Calculated properties

compound; case; theory; tensile surface stress averaged over directions [N/m]
C1b MnPtSn (100); half a layer of Pt termination above MnSn; r2SCAN; 0.7